First-principles data

At the the Bethe-Salpeter equation (on r2SCAN's bands) level, Ge(NH3)F2 in Cm, No. 8 shows a BSE binding energy of the lowest singlet exciton of 1.477 eV, an energy offset ΔE of the lowest optically bright exciton from the lowest singlet state of 0.000 meV, a splitting between the lowest singlet and the first non-dark singlet of 0.000 meV, a first bright exciton's total oscillator strength of 3.28 per nm³, a f_osc (first bright exciton, optimal polarization) of 9.8 per nm³ and a ΔEST of 1644.2 meV.
According to the Bethe-Salpeter equation (on r2SCAN's bands), SiHCl in Pnma has a BSE binding energy of the lowest singlet exciton of 1.007 eV, an energy offset ΔE of the lowest optically bright exciton from the lowest singlet state of 0.000 meV, a first bright exciton's total oscillator strength of 2.61 per nm³, a f_osc (first bright exciton, optimal polarization) of 7.8 per nm³ and a ΔEST of 259.4 meV.
According to the Bethe-Salpeter equation (on r2SCAN's bands), magnesium hydride in Pbcn, No. 60 has a BSE binding energy of the lowest singlet exciton of 0.460 eV and a splitting between the lowest singlet and the first non-dark singlet of 0.000 meV.
At the the Bethe-Salpeter equation (on r2SCAN's bands) level, thallium indium fluoride (Tl3In2F7) in P1, No. 1 shows a BSE binding energy of the lowest singlet exciton of 0.652 eV, an energy offset ΔE of the lowest optically bright exciton from the lowest singlet state of 0.000 meV, a first bright exciton's total oscillator strength of 1.00 per nm³, a f_osc (first bright exciton, optimal polarization) of 3.0 per nm³ and a ΔEST of 637.8 meV.
At the the Bethe-Salpeter equation (on r2SCAN's bands) level, ZnZr(BO3)2 in R-3 (gap: G0W0) shows a BSE binding energy of the lowest singlet exciton of 1.023 eV, an energy offset ΔE of the lowest optically bright exciton from the lowest singlet state of 0.000 meV, a splitting between the lowest singlet and the first non-dark singlet of 0.000 meV, a first bright exciton's total oscillator strength of 0.33 per nm³, a f_osc (first bright exciton, optimal polarization) of 1.0 per nm³ and a ΔEST of 130.7 meV.
According to the Bethe-Salpeter equation (on r2SCAN's bands), potassium oxide in Pnma, No. 62 has a BSE binding energy of the lowest singlet exciton of 0.601 eV, an energy offset ΔE of the lowest optically bright exciton from the lowest singlet state of 178 meV, a first bright exciton's total oscillator strength of 0.92 per nm³ and a f_osc (first bright exciton, optimal polarization) of 2.8 per nm³.
At the the Bethe-Salpeter equation (on r2SCAN's bands) level, potassium tetraborate in P-1, No. 2 (gap: G0W0) shows a BSE binding energy of the lowest singlet exciton of 1.500 eV, an energy offset ΔE of the lowest optically bright exciton from the lowest singlet state of 643 meV, a splitting between the lowest singlet and the first non-dark singlet of 0.000 meV, a first bright exciton's total oscillator strength of 0.18 per nm³, a f_osc (first bright exciton, optimal polarization) of 0.6 per nm³ and a ΔEST of 130.7 meV.
According to the Bethe-Salpeter equation (on r2SCAN's bands), Rb2KSbCl6 in Fm-3m, No. 225 has a BSE binding energy of the lowest singlet exciton of 1.115 eV, an energy offset ΔE of the lowest optically bright exciton from the lowest singlet state of 0.000 meV, a first bright exciton's total oscillator strength of 2.87 per nm³, a f_osc (first bright exciton, optimal polarization) of 2.9 per nm³ and a ΔEST of 1080.5 meV.
According to the Bethe-Salpeter equation (on r2SCAN's bands), SbS3F5 in C2, No. 5 has a BSE binding energy of the lowest singlet exciton of 0.699 eV, an energy offset ΔE of the lowest optically bright exciton from the lowest singlet state of 0.000 meV, a first bright exciton's total oscillator strength of 0.12 per nm³ and a ΔEST of 2.9 meV.
At the the Bethe-Salpeter equation (on r2SCAN's bands) level, Rb2AgRhF6 in Fm-3m shows a BSE binding energy of the lowest singlet exciton of 2.573 eV and a ΔEST of 562.6 meV.
According to the Bethe-Salpeter equation (on r2SCAN's bands), Bi(HF2)3 in Pm-3, No. 200 has a BSE binding energy of the lowest singlet exciton of 1.098 eV, an energy offset ΔE of the lowest optically bright exciton from the lowest singlet state of 0.000 meV, a first bright exciton's total oscillator strength of 30.73 per nm³, a f_osc (first bright exciton, optimal polarization) of 30.7 per nm³ and a ΔEST of 449.3 meV.
In experiments on KCl (Fm-3m), the exciton binding energy is 0.9 eV. At the the Bethe-Salpeter equation (on r2SCAN's bands) level, B2 KCl in Pm-3m (gap: G0W0) shows a BSE binding energy of the lowest singlet exciton of 0.915 eV, an energy offset ΔE of the lowest optically bright exciton from the lowest singlet state of 0.000 meV, a first bright exciton's total oscillator strength of 11.88 per nm³ and a ΔEST of 162.7 meV.
At the the Bethe-Salpeter equation (on r2SCAN's bands) level, SbS2F7 in P1, No. 1 shows a BSE binding energy of the lowest singlet exciton of 1.345 eV and a ΔEST of 618.5 meV.
At the the Bethe-Salpeter equation (on r2SCAN's bands) level, Ca2CeO2F4 in P-3m1, No. 164 shows a BSE binding energy of the lowest singlet exciton of 1.425 eV, an energy offset ΔE of the lowest optically bright exciton from the lowest singlet state of 117 meV, a first bright exciton's total oscillator strength of 0.73 per nm³ and a ΔEST of 193.3 meV.
According to the Bethe-Salpeter equation (on r2SCAN's bands), calcite-type scandium borate in R-3c, No. 167 has a BSE binding energy of the lowest singlet exciton of 1.040 eV, an energy offset ΔE of the lowest optically bright exciton from the lowest singlet state of 0.000 meV, a splitting between the lowest singlet and the first non-dark singlet of 0.000 meV, a first bright exciton's total oscillator strength of 0.63 per nm³, a f_osc (first bright exciton, optimal polarization) of 1.9 per nm³ and a ΔEST of 55.9 meV.
At the the Bethe-Salpeter equation (on r2SCAN's bands) level, Hg3Cl2 in I4/mmm shows a BSE binding energy of the lowest singlet exciton of 0.362 eV and a splitting between the lowest singlet and the first non-dark singlet of 17 meV.
At the the Bethe-Salpeter equation (on r2SCAN's bands) level, SbF3 in Ama2 shows a BSE binding energy of the lowest singlet exciton of 1.465 eV, an energy offset ΔE of the lowest optically bright exciton from the lowest singlet state of 0.000 meV, a first bright exciton's total oscillator strength of 9.23 per nm³, a f_osc (first bright exciton, optimal polarization) of 27.7 per nm³ and a ΔEST of 1101.8 meV.
According to the Bethe-Salpeter equation (on r2SCAN's bands), potassium platinum hydride (K2PtH2) in Fddd, No. 70 (gap: G0W0) has a BSE binding energy of the lowest singlet exciton of 0.348 eV, an energy spacing from the lowest singlet (S1) to the first bright excitonic state of 0.000 meV, a splitting between the lowest singlet and the first non-dark singlet of 0.000 meV, a first bright exciton's total oscillator strength of 0.59 per nm³ and a f_osc (first bright exciton, optimal polarization) of 1.8 per nm³.
According to the Bethe-Salpeter equation (on r2SCAN's bands), magnesium zinc tantalum oxide (Mg2Zn2Ta2O9) in P-3c1, No. 165 (gap: G0W0) has a BSE binding energy of the lowest singlet exciton of 0.443 eV, an energy offset ΔE of the lowest optically bright exciton from the lowest singlet state of 0.000 meV, a splitting between the lowest singlet and the first non-dark singlet of 0.000 meV, a first bright exciton's total oscillator strength of 0.66 per nm³, a f_osc (first bright exciton, optimal polarization) of 1.0 per nm³ and a ΔEST of 61.5 meV.
According to the Bethe-Salpeter equation (on r2SCAN's bands), delafossite YCuO2 in R-3m, No. 166 has a BSE binding energy of the lowest singlet exciton of 0.557 eV.
According to the Bethe-Salpeter equation (on r2SCAN's bands), lithium strontium nitride (LiSrN) in P42/mmc, No. 131 has a BSE binding energy of the lowest singlet exciton of 0.129 eV and a splitting between the lowest singlet and the first non-dark singlet of 0.000 meV.
At the the Bethe-Salpeter equation (on r2SCAN's bands) level, benitoite-type BaTiGe3O9 (gap: G0W0) shows a BSE binding energy of the lowest singlet exciton of 1.500 eV, an energy offset ΔE of the lowest optically bright exciton from the lowest singlet state of 50 meV, a splitting between the lowest singlet and the first non-dark singlet of 50 meV, a first bright exciton's total oscillator strength of 0.40 per nm³, a f_osc (first bright exciton, optimal polarization) of 1.2 per nm³ and a ΔEST of 225.9 meV.
According to the Bethe-Salpeter equation (on r2SCAN's bands), Cs3PO2S2 in Pnma, No. 62 (gap: G0W0) has a BSE binding energy of the lowest singlet exciton of 1.098 eV, an energy offset ΔE of the lowest optically bright exciton from the lowest singlet state of 11 meV, a splitting between the lowest singlet and the first non-dark singlet of 11 meV, a first bright exciton's total oscillator strength of 0.23 per nm³, a f_osc (first bright exciton, optimal polarization) of 0.7 per nm³ and a ΔEST of 434.8 meV.
At the the Bethe-Salpeter equation (on r2SCAN's bands) level, demicheleite-(Br) (BiSBr) in Pnma shows a BSE binding energy of the lowest singlet exciton of 0.176 eV, an energy offset ΔE of the lowest optically bright exciton from the lowest singlet state of 60 meV, a splitting between the lowest singlet and the first non-dark singlet of 47 meV, a first bright exciton's total oscillator strength of 0.24 per nm³, a f_osc (first bright exciton, optimal polarization) of 0.7 per nm³ and a ΔEST of 64.3 meV.